{"compound": "monoclinic hafnium dioxide", "space_group": "P21/c", "system": "Se_O center, charge +1, spin 1/2, on the O site with 3 Hf at a mean 2.08 Å, about C1 symmetry, nucleus: O with 3 Hf at 2.08 to 2.16 Å, 3.02 Å from the atom with the most spin", "method": "HSE06", "remark": "this charge is never the stable one", "oxygen-17 hyperfine interaction tensor eigenvalue closest to zero [MHz]": -3.64, "principal component of A(¹⁷O) with the second-largest magnitude [MHz]": -3.69, "¹⁷O HFC principal value A_ii (greatest in magnitude) [MHz]": -15.6, "core-polarization contribution to the ¹⁷O isotropic hyperfine coupling constant [MHz]": 3.08}